Simulation summary

DFT-r2SCAN run on Hf9In2Ga in P4/mmm finished: width of hyperbolic range = 0.00 eV, mean interband ε2 from 800 to 2500 nm = 49
DFT-r2SCAN run on Ho3Pt2Ga9 in Immm finished: permittivity at 633 nm (ε1) = 3.9, permittivity at 633 nm (ε2) = 25
DFT-r2SCAN run on Co2Ta11Se8 in Pnnm finished: elastic constant (C11) = 135 GPa, elastic constant (C12) = 64.5 GPa, elastic constant (C13) = 54.8 GPa, elastic constant (C22) = 120 GPa, elastic constant (C23) = 50.3 GPa, elastic constant (C33) = 183 GPa
r2SCAN+rVV10 run on ordered InSb0.5P0.5 in I-42d finished: electron effective mass = 0.04 m_e
r2SCAN+rVV10 run on LiBiSn2Se4 in P2/m finished: colour CIELAB (L*) = 79, colour CIELAB (a*) = 3, colour CIELAB (b*) = 4, colour CIELAB (C*) = 5
r2SCAN shifted to the HSE06 gap run on Li3CuO3 in P42/mnm finished: refractive index at long wavelengths = 2.10, electronic permittivity = 4.40, refractive index at 589 nm = 2.26, birefringence at long wavelengths = 0.591, birefringence at 589 nm = 0.762, Abbe number = 7.5
DFT-r2SCAN run on La5Ag2In in I4/mcm finished: elastic constant (C11) = 62.6 GPa, elastic constant (C12) = 36.2 GPa, elastic constant (C13) = 34.0 GPa, elastic constant (C33) = 45.9 GPa, elastic constant (C44) = 18.6 GPa, elastic constant (C66) = 13.1 GPa
r2SCAN shifted to the HSE06 gap run on BaGa2Si2O8 in C2/c finished: refractive index at 589 nm (at 38° from a) = 1.62, refractive index at 589 nm (along b) = 1.63, refractive index at 589 nm (at 27° from c) = 1.64